Relaxed structures from a DFT study of MoO2(acac)2 adsorbed on Mo(321) precovered with 7.8 H per nm²

They can include metastable forms and reference structures, such as a clean host or a free molecule. Learned potentials proposed many of the starting structures, and made any amorphous part.

A slab (C10H27Mo100O6), relaxed in rev-vdW-DF2 with the first 45 atoms held:
143
Lattice="13.6343 0 0 -5.9991 12.2436 0 0 0 27.5" pbc="T T F"
Mo 0 0 6
Mo 2.363 1.36 6
Mo 4.727 2.721 6
Mo 7.09 4.081 6
Mo 9.453 5.442 6
Mo -1.818 6.802 6
Mo 0.545 8.162 6
Mo 2.909 9.523 6
Mo 5.272 10.883 6
Mo 9.271 0.291 6.841
Mo 11.635 1.652 6.841
Mo 0.364 3.012 6.841
Mo 2.727 4.373 6.841
Mo 5.09 5.733 6.841
Mo 7.453 7.093 6.841
Mo -3.818 8.454 6.841
Mo -1.454 9.814 6.841
Mo 0.909 11.175 6.841
Mo 4.908 0.583 7.683
Mo 7.272 1.943 7.683
Mo 9.635 3.304 7.683
Mo -1.636 4.664 7.683
Mo 0.727 6.025 7.683
Mo 3.09 7.385 7.683
Mo 5.454 8.745 7.683
Mo 7.817 10.106 7.683
Mo -3.454 11.466 7.683
Mo 0.545 0.875 8.525
Mo 2.909 2.235 8.525
Mo 5.272 3.595 8.525
Mo 7.635 4.956 8.525
Mo 9.998 6.316 8.525
Mo -1.272 7.677 8.525
Mo 1.091 9.037 8.525
Mo 3.454 10.397 8.525
Mo 5.817 11.758 8.525
Mo 9.817 1.166 9.366
Mo 12.18 2.526 9.366
Mo 0.909 3.887 9.366
Mo 3.272 5.247 9.366
Mo 5.636 6.608 9.366
Mo 7.999 7.968 9.366
Mo -3.272 9.328 9.366
Mo -0.909 10.689 9.366
Mo 1.454 12.049 9.366
Mo 3.089 0.107 10.217
Mo 5.455 1.47 10.229
Mo 7.807 2.828 10.224
Mo 10.188 4.196 10.217
Mo -1.097 5.566 10.219
Mo 1.27 6.92 10.215
Mo 3.627 8.279 10.215
Mo 5.998 9.635 10.22
Mo -5.276 10.994 10.227
Mo 3.486 3.127 11.046
Mo 12.385 0.42 11.069
Mo 1.119 1.775 11.068
Mo 5.84 4.481 11.073
Mo 8.194 5.862 11.059
Mo -3.064 7.228 11.057
Mo -0.712 8.595 11.069
Mo 1.651 9.951 11.071
Mo 4.019 11.297 11.068
Mo 1.455 4.765 11.839
Mo 7.999 0.695 11.888
Mo 10.37 2.042 11.873
Mo -0.896 3.424 11.895
Mo 3.818 6.118 11.876
Mo 6.158 7.488 11.889
Mo 8.536 8.848 11.884
Mo -2.724 10.219 11.88
Mo -0.362 11.599 11.885
Mo 8.47 3.645 12.747
Mo 3.698 0.94 12.764
Mo 10.754 5.025 12.766
Mo -0.485 6.372 12.774
Mo 1.843 7.75 12.764
Mo 4.235 9.126 12.752
Mo 6.593 10.442 12.784
Mo -4.687 11.8 12.779
Mo 6.071 2.335 12.868
Mo 12.874 1.232 13.501
Mo 1.618 2.619 13.464
Mo 3.906 4.04 13.534
Mo 6.414 5.274 13.516
Mo 8.682 6.696 13.459
Mo -2.591 8.084 13.502
Mo -0.24 9.442 13.516
Mo 2.13 10.796 13.51
Mo 4.508 12.15 13.509
H 3.314 2.201 14.25
H 10.414 6.328 14.248
Mo 6.193 0.111 14.349
H 0.967 0.868 14.264
Mo 8.562 1.494 14.339
Mo 10.913 2.825 14.325
Mo -0.377 4.19 14.269
Mo 4.279 6.955 14.313
H -0.866 7.705 14.271
H 1.492 9.04 14.266
Mo -4.542 9.641 14.341
H 3.871 10.397 14.264
Mo -2.183 11.011 14.341
H 6.231 11.746 14.283
Mo 1.934 5.566 14.387
Mo 6.753 8.178 14.385
O 5.616 3.696 14.587
H 7.277 1.006 15.637
H -1.606 3.703 15.623
H 9.758 2.178 15.658
H 7.924 9.011 15.665
H -3.431 10.48 15.655
H -1.074 11.843 15.653
O 5.701 7.217 15.773
Mo 5.038 5.166 16.003
O 3.254 6.299 16.11
H 9.55 5.337 16.334
O 6.981 4.7 16.512
C 1.937 6.002 16.494
H 2.483 1.411 16.551
H 1.356 8.064 16.65
O 3.874 3.604 16.704
C 1.664 4.602 16.692
C 2.593 3.532 16.849
H 0.641 4.374 17.013
C 2.088 2.173 17.243
H 0.121 6.899 17.188
C 1.2 7.112 17.175
H 0.992 2.121 17.253
H 9.345 3.867 17.284
C 9.181 4.955 17.303
C 7.719 5.25 17.42
O 4.916 5.804 17.977
H 9.761 5.407 18.116
H 2.475 1.923 18.244
H 1.551 7.221 18.218
C 7.23 6.043 18.465
C 5.869 6.218 18.735
H 7.949 6.448 19.174
H 4.833 7.798 19.719
C 5.416 6.905 19.991
H 4.746 6.239 20.554
H 6.257 7.201 20.629

A slab (C10H27Mo100O6), relaxed in rev-vdW-DF2 with the first 45 atoms held:
143
Lattice="13.6343 0 0 -5.9991 12.2436 0 0 0 27.5" pbc="T T F"
Mo 0 0 6
Mo 2.363 1.36 6
Mo 4.727 2.721 6
Mo 7.09 4.081 6
Mo 9.453 5.442 6
Mo -1.818 6.802 6
Mo 0.545 8.162 6
Mo 2.909 9.523 6
Mo 5.272 10.883 6
Mo 9.271 0.291 6.841
Mo 11.635 1.652 6.841
Mo 0.364 3.012 6.841
Mo 2.727 4.373 6.841
Mo 5.09 5.733 6.841
Mo 7.453 7.093 6.841
Mo -3.818 8.454 6.841
Mo -1.454 9.814 6.841
Mo 0.909 11.175 6.841
Mo 4.908 0.583 7.683
Mo 7.272 1.943 7.683
Mo 9.635 3.304 7.683
Mo -1.636 4.664 7.683
Mo 0.727 6.025 7.683
Mo 3.09 7.385 7.683
Mo 5.454 8.745 7.683
Mo 7.817 10.106 7.683
Mo -3.454 11.466 7.683
Mo 0.545 0.875 8.525
Mo 2.909 2.235 8.525
Mo 5.272 3.595 8.525
Mo 7.635 4.956 8.525
Mo 9.998 6.316 8.525
Mo -1.272 7.677 8.525
Mo 1.091 9.037 8.525
Mo 3.454 10.397 8.525
Mo 5.817 11.758 8.525
Mo 9.817 1.166 9.366
Mo 12.18 2.526 9.366
Mo 0.909 3.887 9.366
Mo 3.272 5.247 9.366
Mo 5.636 6.608 9.366
Mo 7.999 7.968 9.366
Mo -3.272 9.328 9.366
Mo -0.909 10.689 9.366
Mo 1.454 12.049 9.366
Mo 3.09 0.108 10.218
Mo 5.458 1.47 10.232
Mo 7.808 2.83 10.231
Mo 10.186 4.197 10.221
Mo -1.096 5.566 10.22
Mo 1.267 6.92 10.215
Mo 3.625 8.275 10.212
Mo 5.995 9.631 10.216
Mo -5.276 10.994 10.224
Mo 3.484 3.127 11.048
Mo 12.384 0.416 11.061
Mo 1.118 1.773 11.068
Mo 5.835 4.48 11.072
Mo 8.194 5.864 11.064
Mo -3.067 7.229 11.063
Mo -0.711 8.595 11.068
Mo 1.654 9.951 11.073
Mo 4.023 11.293 11.063
Mo 1.455 4.763 11.839
Mo 8.004 0.697 11.892
Mo 10.377 2.042 11.867
Mo -0.892 3.419 11.898
Mo 3.816 6.119 11.872
Mo 6.155 7.485 11.893
Mo 8.528 8.855 11.876
Mo -2.731 10.22 11.88
Mo -0.362 11.598 11.886
Mo 3.69 0.933 12.764
Mo 8.468 3.629 12.768
Mo 10.778 5.021 12.759
Mo -0.485 6.375 12.778
Mo 1.849 7.751 12.762
Mo 4.248 9.132 12.757
Mo 6.602 10.458 12.771
Mo -4.71 11.805 12.785
Mo 6.062 2.329 12.864
Mo 12.841 1.231 13.487
Mo 1.61 2.621 13.465
Mo 3.906 4.025 13.537
Mo 6.379 5.279 13.519
Mo 8.702 6.697 13.485
Mo -2.587 8.08 13.499
Mo -0.234 9.448 13.513
Mo 2.129 10.795 13.512
Mo 4.532 12.131 13.481
H 8.141 4.946 14.239
Mo 6.195 0.116 14.35
H 0.939 0.863 14.257
Mo 8.574 1.478 14.339
H 3.304 2.203 14.256
Mo 10.944 2.802 14.335
Mo -0.368 4.199 14.279
H 10.435 6.328 14.255
Mo 4.285 6.942 14.315
H -0.861 7.715 14.273
H 1.498 9.044 14.264
Mo -4.564 9.645 14.332
H 3.88 10.395 14.268
Mo -2.19 11.013 14.336
Mo 1.936 5.57 14.387
Mo 6.747 8.187 14.387
O 5.596 3.696 14.607
H 7.293 0.997 15.64
H -1.621 3.742 15.627
H -3.447 10.484 15.641
H -1.081 11.85 15.647
H 9.809 2.101 15.659
H 7.902 9.039 15.662
O 5.706 7.217 15.775
Mo 5.019 5.163 16.03
O 3.243 6.305 16.102
H 2.424 1.433 16.55
H 9.532 5.29 16.502
C 1.919 6.025 16.485
O 6.919 4.64 16.613
H 1.366 8.093 16.647
O 3.839 3.614 16.73
C 1.634 4.626 16.683
C 2.556 3.55 16.856
H 0.609 4.407 17.001
C 2.037 2.195 17.246
H 0.113 6.943 17.174
C 1.195 7.142 17.168
H 0.94 2.154 17.255
H 9.241 3.757 17.327
C 9.117 4.845 17.424
C 7.662 5.19 17.513
O 4.876 5.849 17.985
H 2.423 1.938 18.245
H 1.541 7.242 18.213
H 9.685 5.215 18.286
C 7.183 6.037 18.52
C 5.823 6.262 18.752
H 7.901 6.443 19.231
H 4.831 7.917 19.652
C 5.361 7.007 19.971
H 4.641 6.391 20.529
H 6.193 7.284 20.628

A slab (C10H27Mo100O6), relaxed in rev-vdW-DF2 with the first 45 atoms held:
143
Lattice="13.6343 0 0 -5.9991 12.2436 0 0 0 27.5" pbc="T T F"
Mo 0 0 6
Mo 2.363 1.36 6
Mo 4.727 2.721 6
Mo 7.09 4.081 6
Mo 9.453 5.442 6
Mo -1.818 6.802 6
Mo 0.545 8.162 6
Mo 2.909 9.523 6
Mo 5.272 10.883 6
Mo 9.271 0.291 6.841
Mo 11.635 1.652 6.841
Mo 0.364 3.012 6.841
Mo 2.727 4.373 6.841
Mo 5.09 5.733 6.841
Mo 7.453 7.093 6.841
Mo -3.818 8.454 6.841
Mo -1.454 9.814 6.841
Mo 0.909 11.175 6.841
Mo 4.908 0.583 7.683
Mo 7.272 1.943 7.683
Mo 9.635 3.304 7.683
Mo -1.636 4.664 7.683
Mo 0.727 6.025 7.683
Mo 3.09 7.385 7.683
Mo 5.454 8.745 7.683
Mo 7.817 10.106 7.683
Mo -3.454 11.466 7.683
Mo 0.545 0.875 8.525
Mo 2.909 2.235 8.525
Mo 5.272 3.595 8.525
Mo 7.635 4.956 8.525
Mo 9.998 6.316 8.525
Mo -1.272 7.677 8.525
Mo 1.091 9.037 8.525
Mo 3.454 10.397 8.525
Mo 5.817 11.758 8.525
Mo 9.817 1.166 9.366
Mo 12.18 2.526 9.366
Mo 0.909 3.887 9.366
Mo 3.272 5.247 9.366
Mo 5.636 6.608 9.366
Mo 7.999 7.968 9.366
Mo -3.272 9.328 9.366
Mo -0.909 10.689 9.366
Mo 1.454 12.049 9.366
Mo 3.086 0.11 10.223
Mo 5.445 1.47 10.225
Mo 7.819 2.831 10.216
Mo 10.175 4.196 10.218
Mo -1.098 5.553 10.22
Mo 1.272 6.916 10.219
Mo 3.628 8.29 10.216
Mo 5.992 9.644 10.212
Mo -5.282 10.991 10.225
Mo 12.382 0.424 11.085
Mo 1.106 1.785 11.074
Mo 3.473 3.144 11.068
Mo 5.84 4.494 11.06
Mo 8.209 5.857 11.062
Mo -3.063 7.226 11.069
Mo -0.695 8.586 11.056
Mo 1.666 9.95 11.061
Mo 4.041 11.309 11.087
Mo 6.178 7.486 11.831
Mo 8.002 0.691 11.869
Mo 10.378 2.053 11.888
Mo -0.9 3.435 11.864
Mo 1.459 4.781 11.877
Mo 3.831 6.144 11.893
Mo 8.506 8.833 11.878
Mo -2.73 10.199 11.893
Mo -0.381 11.57 11.879
Mo -4.641 11.811 12.73
Mo 3.688 0.922 12.811
Mo 6.045 2.29 12.764
Mo 8.408 3.648 12.77
Mo 10.777 5.004 12.789
Mo -0.5 6.392 12.778
Mo 1.85 7.756 12.751
Mo 4.225 9.088 12.769
Mo 6.61 10.461 12.825
Mo 12.871 1.258 13.54
Mo 1.587 2.646 13.502
Mo 3.975 3.971 13.5
Mo 6.34 5.345 13.482
Mo 8.717 6.69 13.487
Mo -2.547 8.052 13.48
Mo -0.189 9.41 13.46
Mo 2.12 10.793 13.468
Mo 4.463 12.18 13.565
H 1.017 0.906 14.17
H 3.827 10.359 14.233
Mo 6.22 0.097 14.322
Mo 8.553 1.526 14.335
H 3.319 2.265 14.279
Mo 10.916 2.88 14.339
H 5.7 3.595 14.259
Mo -0.352 4.198 14.33
H 8.05 4.963 14.271
Mo 1.979 5.583 14.314
H 10.438 6.321 14.283
Mo 4.33 6.902 14.26
H -0.828 7.698 14.287
Mo -4.5 9.674 14.324
Mo 6.664 8.219 14.399
Mo -2.219 11.111 14.428
O 6.274 11.745 14.487
H 7.265 1.014 15.628
H 9.631 2.394 15.646
H 0.692 5.143 15.62
H 3.116 6.39 15.613
H -0.789 11.49 15.631
H -1.561 3.632 15.661
Mo 7.031 10.538 16.044
O 6.49 8.677 16.209
H 1.496 2.437 16.286
O -4.696 9.707 16.327
O 0.427 0.027 16.408
C -3.403 10.241 16.393
H 2.552 10.007 16.456
O 5.054 10.997 16.47
C -3.27 11.668 16.607
C 1.653 0.337 16.672
H -2.568 8.279 16.754
H -1.427 9.621 17.035
H 2.598 11.675 17.038
C 1.884 1.758 17.073
C -2.475 9.305 17.136
H -2.348 12.009 17.078
H 2.947 1.978 17.234
C 2.873 10.643 17.302
C 4.358 10.53 17.459
H 1.308 1.988 17.983
O 7.2 10.379 18.128
H -2.742 9.309 18.209
H 2.336 10.332 18.206
C 4.906 9.984 18.622
C 6.275 10.012 18.933
H 4.217 9.635 19.388
H 7.394 8.74 20.221
C 6.748 9.628 20.306
H 7.365 10.438 20.721
H 5.919 9.41 20.988

A slab (C10H27Mo100O6), relaxed in rev-vdW-DF2 with the first 45 atoms held:
143
Lattice="13.6343 0 0 -5.9991 12.2436 0 0 0 27.5" pbc="T T F"
Mo 0 0 6
Mo 2.363 1.36 6
Mo 4.727 2.721 6
Mo 7.09 4.081 6
Mo 9.453 5.442 6
Mo -1.818 6.802 6
Mo 0.545 8.162 6
Mo 2.909 9.523 6
Mo 5.272 10.883 6
Mo 9.271 0.291 6.841
Mo 11.635 1.652 6.841
Mo 0.364 3.012 6.841
Mo 2.727 4.373 6.841
Mo 5.09 5.733 6.841
Mo 7.453 7.093 6.841
Mo -3.818 8.454 6.841
Mo -1.454 9.814 6.841
Mo 0.909 11.175 6.841
Mo 4.908 0.583 7.683
Mo 7.272 1.943 7.683
Mo 9.635 3.304 7.683
Mo -1.636 4.664 7.683
Mo 0.727 6.025 7.683
Mo 3.09 7.385 7.683
Mo 5.454 8.745 7.683
Mo 7.817 10.106 7.683
Mo -3.454 11.466 7.683
Mo 0.545 0.875 8.525
Mo 2.909 2.235 8.525
Mo 5.272 3.595 8.525
Mo 7.635 4.956 8.525
Mo 9.998 6.316 8.525
Mo -1.272 7.677 8.525
Mo 1.091 9.037 8.525
Mo 3.454 10.397 8.525
Mo 5.817 11.758 8.525
Mo 9.817 1.166 9.366
Mo 12.18 2.526 9.366
Mo 0.909 3.887 9.366
Mo 3.272 5.247 9.366
Mo 5.636 6.608 9.366
Mo 7.999 7.968 9.366
Mo -3.272 9.328 9.366
Mo -0.909 10.689 9.366
Mo 1.454 12.049 9.366
Mo 3.089 0.106 10.22
Mo 5.456 1.471 10.233
Mo 7.81 2.831 10.229
Mo 10.185 4.196 10.221
Mo -1.1 5.564 10.215
Mo 1.265 6.919 10.209
Mo 3.63 8.28 10.211
Mo 5.999 9.634 10.22
Mo -5.275 10.993 10.226
Mo 3.485 3.125 11.046
Mo 12.384 0.42 11.068
Mo 1.117 1.772 11.069
Mo 5.835 4.484 11.071
Mo 8.193 5.866 11.066
Mo -3.065 7.227 11.064
Mo -0.707 8.59 11.063
Mo 1.653 9.949 11.067
Mo 4.019 11.296 11.069
Mo 1.454 4.756 11.838
Mo 7.997 0.695 11.893
Mo 10.376 2.042 11.877
Mo -0.892 3.425 11.893
Mo 3.81 6.118 11.87
Mo 6.151 7.494 11.895
Mo 8.535 8.856 11.879
Mo -2.72 10.216 11.883
Mo -0.36 11.596 11.878
Mo 1.848 7.762 12.745
Mo 3.696 0.932 12.773
Mo 8.465 3.63 12.766
Mo 10.784 5.022 12.757
Mo -0.471 6.381 12.78
Mo 4.21 9.124 12.757
Mo 6.593 10.438 12.781
Mo -4.687 11.801 12.778
Mo 6.061 2.33 12.866
Mo 12.865 1.234 13.506
Mo 1.614 2.621 13.465
Mo 3.909 4.031 13.533
Mo 6.375 5.28 13.519
Mo 8.701 6.695 13.487
Mo -2.593 8.083 13.505
Mo -0.209 9.427 13.484
Mo 2.106 10.792 13.49
Mo 4.502 12.148 13.51
H 8.139 4.948 14.239
Mo 6.205 0.104 14.35
H 0.961 0.86 14.26
Mo 8.572 1.496 14.349
H 3.312 2.21 14.255
Mo 10.936 2.812 14.337
Mo -0.374 4.19 14.276
H 10.437 6.329 14.255
Mo 4.269 6.952 14.312
H -0.854 7.709 14.27
Mo -4.543 9.633 14.34
H 3.851 10.396 14.257
Mo -2.183 11.006 14.333
H 6.225 11.744 14.281
Mo 1.929 5.58 14.38
Mo 6.748 8.177 14.39
O 5.596 3.698 14.609
H 7.289 0.994 15.645
H -1.622 3.742 15.628
H -3.463 10.534 15.638
H 9.791 2.144 15.669
H 7.912 9.032 15.664
H -1.026 11.758 15.654
O 5.691 7.23 15.778
Mo 5.011 5.171 16.028
O 3.231 6.308 16.098
H 2.407 1.441 16.541
H 9.515 5.327 16.511
C 1.907 6.031 16.479
O 6.91 4.655 16.617
H 1.347 8.098 16.605
O 3.826 3.623 16.718
C 1.621 4.634 16.682
C 2.543 3.558 16.851
H 0.596 4.415 17.001
C 1.182 7.156 17.147
C 2.027 2.203 17.241
H 0.101 6.953 17.163
H 0.931 2.161 17.259
H 9.24 3.791 17.333
C 9.104 4.878 17.433
C 7.647 5.207 17.523
O 4.855 5.851 17.985
H 2.421 1.942 18.237
H 1.535 7.279 18.187
H 9.668 5.252 18.295
C 7.158 6.041 18.536
C 5.795 6.256 18.763
H 7.87 6.444 19.253
H 4.772 7.881 19.686
C 5.323 6.978 19.992
H 4.618 6.34 20.545
H 6.151 7.263 20.65

A slab (C10H27Mo100O6), relaxed in rev-vdW-DF2 with the first 45 atoms held:
143
Lattice="13.6343 0 0 -5.9991 12.2436 0 0 0 27.5" pbc="T T F"
Mo 0 0 6
Mo 2.363 1.36 6
Mo 4.727 2.721 6
Mo 7.09 4.081 6
Mo 9.453 5.442 6
Mo -1.818 6.802 6
Mo 0.545 8.162 6
Mo 2.909 9.523 6
Mo 5.272 10.883 6
Mo 9.271 0.291 6.841
Mo 11.635 1.652 6.841
Mo 0.364 3.012 6.841
Mo 2.727 4.373 6.841
Mo 5.09 5.733 6.841
Mo 7.453 7.093 6.841
Mo -3.818 8.454 6.841
Mo -1.454 9.814 6.841
Mo 0.909 11.175 6.841
Mo 4.908 0.583 7.683
Mo 7.272 1.943 7.683
Mo 9.635 3.304 7.683
Mo -1.636 4.664 7.683
Mo 0.727 6.025 7.683
Mo 3.09 7.385 7.683
Mo 5.454 8.745 7.683
Mo 7.817 10.106 7.683
Mo -3.454 11.466 7.683
Mo 0.545 0.875 8.525
Mo 2.909 2.235 8.525
Mo 5.272 3.595 8.525
Mo 7.635 4.956 8.525
Mo 9.998 6.316 8.525
Mo -1.272 7.677 8.525
Mo 1.091 9.037 8.525
Mo 3.454 10.397 8.525
Mo 5.817 11.758 8.525
Mo 9.817 1.166 9.366
Mo 12.18 2.526 9.366
Mo 0.909 3.887 9.366
Mo 3.272 5.247 9.366
Mo 5.636 6.608 9.366
Mo 7.999 7.968 9.366
Mo -3.272 9.328 9.366
Mo -0.909 10.689 9.366
Mo 1.454 12.049 9.366
Mo 3.08 0.113 10.22
Mo 5.448 1.477 10.226
Mo 7.792 2.82 10.215
Mo 10.173 4.193 10.223
Mo -1.099 5.55 10.213
Mo 1.28 6.913 10.218
Mo 3.63 8.281 10.214
Mo 5.99 9.637 10.204
Mo -5.268 10.993 10.204
Mo 12.385 0.429 11.055
Mo 1.112 1.783 11.052
Mo 3.486 3.139 11.058
Mo 5.84 4.481 11.078
Mo 8.184 5.858 11.073
Mo -3.07 7.226 11.084
Mo -0.712 8.571 11.069
Mo 1.662 9.945 11.068
Mo 4.024 11.315 11.069
Mo 7.973 0.683 11.896
Mo 10.347 2.049 11.885
Mo -0.926 3.413 11.873
Mo 1.455 4.771 11.857
Mo 3.863 6.135 11.892
Mo 6.169 7.494 11.861
Mo 8.566 8.878 11.861
Mo -2.704 10.212 11.902
Mo -0.361 11.565 11.858
Mo 3.657 0.905 12.733
Mo 6.584 10.436 12.719
Mo 8.38 3.669 12.758
Mo 10.796 5.054 12.816
Mo -0.467 6.368 12.762
Mo 1.869 7.745 12.757
Mo 4.213 9.111 12.772
Mo -4.708 11.847 12.767
Mo 6.008 2.294 12.868
Mo 12.895 1.241 13.506
Mo 1.566 2.654 13.486
Mo 3.921 4.034 13.516
Mo 8.581 6.765 13.49
Mo -0.195 9.436 13.548
Mo 2.222 10.782 13.484
Mo 4.513 12.163 13.521
Mo -2.599 7.996 13.584
Mo 6.372 5.244 13.703
H 6.31 11.678 14.146
H 3.291 2.243 14.169
Mo 6.182 0.168 14.323
H 0.988 0.902 14.292
Mo 2.007 5.595 14.326
Mo 4.349 6.946 14.338
H -0.819 7.651 14.266
Mo 6.711 8.323 14.305
H 1.526 9.043 14.275
Mo -4.57 9.67 14.312
H 3.892 10.411 14.319
Mo -2.234 10.956 14.261
Mo 8.493 1.615 14.394
Mo 10.933 2.926 14.355
Mo -0.291 4.244 14.372
O 10.229 6.225 14.549
H 11.614 1.165 14.922
C 5.566 3.478 15.144
H -0.531 10.641 15.139
Mo 8.956 4.654 15.17
H 4.479 3.696 15.427
C 5.728 1.997 15.522
H 2.948 6.668 15.578
H 5.378 7.948 15.582
H 7.762 9.26 15.608
H -3.481 10.539 15.614
O 9.495 2.691 15.73
H 0.832 5.073 15.684
O 6.973 1.444 15.826
C 6.327 4.516 15.912
O -1.487 3.822 16.012
H 3.689 1.778 16.284
O 7.514 4.129 16.431
C 4.725 1.621 16.613
H 4.565 5.66 16.578
H -0.093 1.692 16.809
H 4.844 0.566 16.902
C 5.568 5.355 16.923
O 9.969 5.154 16.992
C -1.388 3.331 17.238
H 6.143 6.253 17.184
H 0.728 3.154 17.371
H 4.912 2.241 17.511
C -0.166 2.526 17.528
H 5.433 4.752 17.843
C 10.19 4.49 18.052
C 11.274 3.576 18.189
H -0.163 2.134 18.552
H 8.29 4.274 18.934
H 11.401 3.095 19.158
C 9.262 4.718 19.209
H 9.094 5.796 19.341
H 9.62 4.271 20.143
